the gas-phase electron-impact dissociative ionization e + SnCl4(PH3) → SnCl3(PH3)⁺ + Cl + 2e was studied in r2SCAN-D4//ωB97X-D3(BJ) (remark: not checked against measurements), where its thermodynamic threshold energy at 0 K equals 10.42 eV. Within CCSD(T)//ωB97X-D3(BJ), the gas-phase dissociative electron attachment e⁻ + AsH2(SH) → AsH2 + SH⁻ (remark: not checked against measurements) is found to have a thermodynamic threshold energy at 0 K of 0.26 eV.